Calculated properties

compound & symmetry & system & functional & result \\
\hline
TiNi6Pt4ZnAl8 & I4/mmm & (1110) surface & RPBE & RPBE adsorption energy of C 2.70 eV \\
MnCoNiGe(110) surface & F$\bar{4}$3m & slab: large & RPBE & RPBE adsorption energy of C 1.86 eV; RPBE adsorption energy of O -0.21 eV; carbon adsorption energy minus oxygen adsorption energy calculated with the RPBE functional 2.07 eV \\